{"formula": "Li2SrPbCl6", "sg": "R3", "xc": "r2SCAN+rVV10", "volume per atom [Å³/atom]": 23.6}
{"formula": "trigonal Ge3TeSe2", "sg": "P3m1", "xc": "r2SCAN+rVV10", "average Bader charge of Ge [e]": 0.59, "average Bader charge of Te [e]": -0.41, "average Bader charge of Se [e]": -0.68}
{"formula": "tetragonal Fe2Pd9Sb", "sg": "P4/mmm", "xc": "DFT (r2SCAN)", "Fe 3d orbital occupancy per atom": 6.3, "centroid of the occupied Fe 3d PDOS (E_F = 0) [eV]": -4.20, "Pd 4d orbital occupancy per atom": 9.3, "centroid of the occupied Pd 4d PDOS (E_F = 0) [eV]": -2.94, "Sb 5s orbital occupancy per atom": 1.6, "centroid of the occupied Sb 5s PDOS (E_F = 0) [eV]": -9.94}
{"formula": "monoclinic C3H2Cl3N3", "sg": "P21/c", "xc": "r2SCAN+rVV10", "average Bader volume per C atom [Å^3]": 6.2, "average Bader volume per H atom [Å^3]": 2.6, "average Bader volume per N atom [Å^3]": 17.4, "average Bader volume per Cl atom [Å^3]": 27.9}
{"formula": "tetragonal CaAgRhF6", "sg": "P42nm", "xc": "DFT (r2SCAN)", "electron band mass [m_e]": 7.00}
{"formula": "monoclinic SrCoF6", "sg": "C2/m", "xc": "r2SCAN+U", "average Bader volume per Sr atom [Å^3]": 16.1, "average Bader volume per Co atom [Å^3]": 6.1, "average Bader volume per F atom [Å^3]": 12.5}
{"formula": "monoclinic Ge2BrF4", "sg": "C2", "xc": "r2SCAN+rVV10", "E_form [eV atom⁻¹]": -1.97}
{"formula": "orthorhombic MnCo2", "sg": "Cmcm", "xc": "DFT (r2SCAN)", "manganese site moment [Bohr magnetons]": 3.36}
{"formula": "orthorhombic Sr2Ni4Ga3", "sg": "Cmce", "xc": "DFT (r2SCAN)", "hyperbolic window width [eV]": 0.00, "average interband dielectric loss factor ε″ over the 800–2500 nm band": 41}
{"formula": "rhombohedral AgVF6", "sg": "R-3m", "xc": "hybrid DFT (HSE06)", "computed E_gap [eV]": 3.00}
{"formula": "NpAl2", "sg": "Fd-3m", "case": "237Np Mössbauer spectrum", "xc": "DFT (r2SCAN)", "isomeric shift of Np referred to NpAl2 [mm/s]": 1}
{"formula": "Ti4MoBi2", "sg": "I4/mcm", "xc": "DFT (r2SCAN)", "size of the spin moment per titanium atom with spin-orbit interaction included [Bohr magnetons]": 0.62}